At the r2SCAN+rVV10//rev-vdW-DF2 level, the reaction Ir(EtCp)(CO)2* → Ir(cyclo[C(CHCH3)CHCHCHCH])(CO)2* + H* on Ir(111) precovered with 5.6 NH per nm² (A = 1.61 nm²) (remark: the same calculation in rev-vdW-DF2 missed its lab check on clean surfaces' barriers; the layer rearranges into a higher form than its reference, and a lower one may exist; an adsorbate's ring lies on the surface, and has nearly left its metal; the layer has a lower arrangement that the search missed; the search may have missed a lower arrangement of the layer) shows an energy barrier for the surface reaction from the adsorbed initial state of 0.74 eV.